Simulation summary

monoclinic DyICl₂ (space group C2/m, monoclinic) by r2SCAN+rVV10 -> ΔHf -2.32 eV per atom
triclinic Mo₁₆RuZn₆LiO₅₆ (space group P1, triclinic) by DFT-r2SCAN -> ΔHf -1.94 eV per atom
orthorhombic Cu₂Li₂SiTe₃Se (space group Pnma, orthorhombic) by DFT-r2SCAN -> ΔHf -0.52 eV per atom
monoclinic TiScYCaO₆ (space group Pc, monoclinic) by DFT-r2SCAN -> ΔHf -3.65 eV per atom
trigonal Hf₂Sc₃CsN₆ (space group P3̄m1, trigonal) by DFT-r2SCAN -> ΔHf -1.82 eV per atom
MnIn31As31Se (space group R3m) by r2SCAN+rVV10 -> ΔHf -0.37 eV per atom
monoclinic V₄Na₁₁O₁₆ (space group Pm, monoclinic) by r2SCAN+U -> ΔHf -2.21 eV per atom
trigonal InAu₈Pd₃ (space group P3m1, trigonal) by DFT-r2SCAN -> ΔHf -0.14 eV per atom
rhombohedral Sn₄InSb (space group R3m, rhombohedral), no spin by DFT-r2SCAN -> ΔHf 0.04 eV per atom
trigonal Rh₄Zr₁₁B₂₅ (space group P3̄m1, trigonal) by DFT-r2SCAN -> ΔHf -0.91 eV per atom
orthorhombic LaK₃As₂ (space group Ibam, orthorhombic) by DFT-r2SCAN -> ΔHf -0.85 eV per atom
monoclinic MnCs₂Se₂ (space group P2/m, monoclinic) by r2SCAN+rVV10 -> ΔHf -1.27 eV per atom